HSE06@PBE predicts that ZrBr4 (space group P2/c) has a theoretical smallest valence-to-conduction band gap at the same k-point of 4.187 eV.
GGA-PBEsol predicts that Y2ScInN4 (space group R3m) (-1.2% biaxial strain in the (11-20) plane) has an orientationally averaged effective hole mass (harmonic average) of 0.420 m_e, a strain energy per atom of 4.691 meV atom⁻¹ and a ⟨σ∥⟩ (tension positive) of -4.708 GPa.